- MnFe5Ge3 [P-31m], substitutional titanium on the manganese site (8-fold site), 1 in 4: GGA-PBEsol (remark: doubtful) cell parameter a 6.952 Å, cell length c 4.934 Å, mean dopant–neighbour distance over the 8 closest atoms 2.584 Å, volume change per atom 1.882 %
- L21 Co2FeSi, substitutional zirconium on the cobalt site, 1 in 16: r²SCAN density of states within about 0.4 eV of the Fermi energy 0.301 states/eV per atom, spin polarization P close to the Fermi level 16.53 %, cell spin magnetic moment 42.99 Bohr magnetons, maximum spin magnetic moment on a single atom 3.122 Bohr magnetons
- La2RhSi3 [P6/mmm], substitutional germanium on the silicon site, 1 in 12: r²SCAN density of states within about 0.4 eV of the Fermi energy 0.429 states/eV per atom
- Pt2CuIn4 [R-3m], (11-20)-oriented surface, 10.7 Å film: r2SCAN+SOC (remark: doubtful: it includes the strain energy of another functional's geometry) surface energy γ 0.96 J/m^2